* rutile TiO2 (P42/mnm, tetragonal), substitutional Co impurity at the Ti site (Co_Ti), charge +1, spin 1, about C1 symmetry, nucleus: Ti with 6 O at 1.82 to 2.17 Å, 2.17 Å from the atom with the most spin: DD-PBE0 on HSE06 geometries (remark: hardly checked against measurements for such a metal; this charge is never the stable one) A_iso(⁴⁷Ti) 1.11 MHz, dipolar hyperfine constant T for ⁴⁷Ti (A∥ = a_iso + 2T) -0.10 MHz
* H_i in a-In-Hf-Zn-O (In:Hf:Zn = 3:1:2), mean over O sites coordinated by 2 Hf and 1 Zn: r2SCAN (remark: a learned potential made the glass; not checked against measurements) energy relative to the average O site, charge +1 -0.08 eV
* perovskite BaTiO3 supercell of 8 formula units with 2 Ba replaced by Nd and another 1 Ba removed, lowest-energy configuration found, zero stress, space group P4mm, pseudocubic axes with a ≤ b ≤ c: LDA (remark: the same calculation in PBEsol on the r2SCAN+rVV10 structure missed its lab check) ε∞ along a 6.56, ε∞ along b 6.56, high-frequency relative permittivity parallel to the c axis 6.18
* H3O⁺-assisted hydrolysis of GeH2(OH)–SeGeH3 (a cluster mimicking GeSe) at the Ge–Se bond in water, 3 additional explicit water molecules, 1 M etchant, associative mechanism: LC-ωPBE-D3(BJ)/SMD//B3LYP-D4 (remark: this method missed its lab check; in ωB97M-V/SMD it lies below a neighboring minimum, so is no barrier from that side; probably too high, as the hydronium must stay beside the bond) ΔG(TS3, Ge–Se cleavage + H transfer) vs. separated reactants at 25 °C 67.1 kJ/mol